First-principles data

r²SCAN+rVV10 predicts that the band of the O-H stretch of OH bonded to Hf (the lower in wavenumber of 2 such; one mode per cell) at the reacting site after the step Hf-O-H* + Ti(OMe)4 → Hf-O-Ti(OMe)3* + MeOH (earlier: HfCl4 binds at O-H and loses Cl as HCl, then H2O replaces the grafted group's Cl with OH, releasing HCl (three times)) on (101) surface of α-cristobalite SiO2 with 4.9 Q³ silanols/nm² (1.6 nm² surface cell) (remark: not checked against measurements; the product may have lower forms) has an IIR per cell (E ⊥ surface) of 3.6 km/mol.